Simulation summary

With LDA, we obtain for CrPt4 (P-1, triclinic) (-1.2% biaxial strain in the (100) plane) a theoretical VBM–CBM gap of 0.00 eV.
Calculations on AlB4Sb5 (Imm2, orthorhombic) with HSE06 yield a theoretical VBM–CBM gap of 0.66 eV.